## W2S3Se in C2/m
PBE+D3(BJ) results
average spacing between adjacent layers: 6.177 angstrom

## NbWSe4 in C2/m
PBE+D3(BJ) results
average spacing between adjacent layers: 6.290 angstrom